Computed values

gas-phase reaction cyclo[C(CH(CH3)2)CH2CH2C(CH3)CHCH] → cyclo[C(CH(CH3)2)CHCH2C(CH3)CHCH] + H by a collision-limit estimate on PBE0-D3(BJ) with Lindemann falloff (remark: not checked against measurements) => log k upper limit (base 10, k in s⁻¹) at 300 °C and 100 Pa N2 -10.3
protolytic elimination of HBr from NbBr5 + HCOOH to form Nb(HCOO)Br4 in the gas phase by r2SCAN-D4//ωB97X-D3(BJ) (remark: the same calculation in ωB97M-V missed its lab check on transition metals' reaction enthalpies) => ΔH_rxn at 298 K -13.7 kJ mol⁻¹
interstitial O in amorphous InGaZnO4, at a site where it rests at charge 0 as a peroxide ion, with O bonded to Ga at 1.91 Å, Ga at 2.08 Å, and O bonded to Zn at 2.00 Å, In at 2.17 Å, Fermi level at the conduction band minimum, against ½O2 by DD-PBE0 (remark: a learned potential made the glass; not checked against measurements, and a related check on crystals missed; one site in one model; includes a lasting rearrangement of the glass) => formation energy in charge state -2 -1.78 eV
hydroxylated monoclinic ZrO2(-111) with 4.5 bridging OH nm⁻², (1-ethyl-1,4-cyclohexadiene)(ethylbenzene)ruthenium adsorbed, A = 1.33 nm², P = 10 Pa by transition-state theory on rev-vdW-DF2//r2SCAN+rVV10 (remark: not checked against measurements) => lg θ_eq for molecular adsorption at 250 °C, with no reactions considered -6.7